Simulation summary

Al substituting for Pt in orthorhombic PtSi [Pnma] (1 in 16) was studied in WC (remark: doubtful), where its electronic density of states near the Fermi level (within about 0.4 eV) equals 0.267 states/eV per atom. N substituting for C in MgLa2MnC [P4/mmm] (1 in 6) was studied in HSE06 (remark: doubtful: it includes the strain energy of another functional's geometry), where its substitution energy E$_{sub}$ equals -2.3 eV. Within r2SCAN+SOC, Ba$_{2}$Pd$_{4}$ScSn$_{3}$ [P$\bar{4}$m2] is found to have an electronic density of states near the Fermi level (within about 0.4 eV) of 0.614 states/eV per atom. Within HSE06, the (010) surface of MgCd2STe2 [Imm2] (19.9 Å film) is found to have a calculated minimum direct energy gap of 2.104 eV.